Simulation summary

## interstitial oxygen near the 4H-SiC(1-100)/SiO2 interface, 5.5 Å into the 4H-SiC from interface 2, bonded to 1 C + 1 Si at charge 0, bonded to 4 Si at charge -2
HSE results
remark: one site in one model; its depth differs with its charge; this method missed its lab check
(0/-2) charge transition level above the VBM of 4H-SiC: 2.54 eV
(0/-2) level below EC of 4H-SiC: 0.59 eV
trap energy ET − EV for the 0/-2 transition, with respect to the a-SiO2 valence band: 5.03 eV
trap level (0/-2) below EC of a-SiO2: 2.44 eV